First-principles data

Hf4C3O [Cmmm]; r2SCAN; V/N: 12.3 Å³/atom
orthorhombic LaSnBi [Cmcm]; PBEsol; V/N: 30.0 Å³/atom